Computed values

Q: What does DFT-r2SCAN give for interstitial N at the C core of the basal 90° Shockley partial in SiC (P63mc, #186) (4H polytype, Burgers vector 1/3⟨1-100⟩, line along ⟨11-20⟩, glide plane (0001), core structure: glide set, with the double-period reconstruction, one defect per 12.3 Å of line) (remark: not checked against measurements)?
A: The (+1/0) transition level above the bulk valence band maximum for the defect at the dislocation core is 0.98 eV, the (0/-1) transition level above the bulk valence band maximum for the defect at the dislocation core is 2.05 eV, the charge transition level ε(+3/+1) in the bulk, relative to the VBM is 0.36 eV, the charge transition level ε(+1/0) in the bulk, relative to the VBM is 0.58 eV and the charge transition level ε(0/-1) in the bulk, relative to the VBM is 1.67 eV.

Task: estimate the DFT-r2SCAN result for Sb on Ge's site at the 90° Shockley partial in Ge (Fd-3m) (Burgers vector 1/6⟨112⟩, line along ⟨110⟩, glide plane (111), core structure: glide set, with the single-period reconstruction, one defect per 16.1 Å of line) (remark: not checked against measurements).
Answer: (0/-1) transition level above the bulk valence band maximum for the defect at the dislocation core 0.12 eV

Task: estimate the DFT-r2SCAN result for Mn on Ga's site at the perfect basal screw dislocation in GaN (P63mc, #186) (Burgers vector 1/3⟨11-20⟩, line along ⟨11-20⟩, core structure: shuffle set, in the middle of a six-membered ring, one defect per 12.7 Å of line) (remark: not checked against measurements).
Answer: (+1/0) transition level above the bulk valence band maximum for the defect at the dislocation core 0.59 eV, (0/-1) transition level above the bulk valence band maximum for the defect at the dislocation core 1.84 eV, charge transition level ε(+2/+1) in the bulk, relative to the VBM 0.41 eV, charge transition level ε(+1/0) in the bulk, relative to the VBM 0.81 eV and charge transition level ε(0/-1) in the bulk, relative to the VBM 1.42 eV

Q: What does DFT-r2SCAN give for interstitial C at the threading mixed (a+c) dislocation in AlN (P63mc, #186) (b = 1/3⟨11-23⟩, line direction [0001], slip plane (1-100), lowest-energy core found, one defect every 10.0 Å along the line) (remark: not checked against measurements)?
A: The (+2/0) transition level above the bulk valence band maximum for the defect at the dislocation core is 2.19 eV, the (0/-1) transition level above the bulk valence band maximum for the defect at the dislocation core is 2.35 eV, the (-1/-2) transition level above the bulk valence band maximum for the defect at the dislocation core is 3.02 eV, the charge transition level ε(+2/+1) in the bulk, relative to the VBM is 1.46 eV, the charge transition level ε(+1/0) in the bulk, relative to the VBM is 2.20 eV and the charge transition level ε(0/-1) in the bulk, relative to the VBM is 3.11 eV.